Calculations on CsHgNaS₂ (I-4m2, No. 119) with GGA-PBEsol yield a formation energy of -0.82 eV atom⁻¹.